Compound  Symmetry  Theory  Result
ZrTi2Pd3Zn6  Imm2  PBEsol  formation energy from the elements -0.4 eV per atom
ScZn2SbSO5  P1  r2SCAN  calculated energy band gap 2.2 eV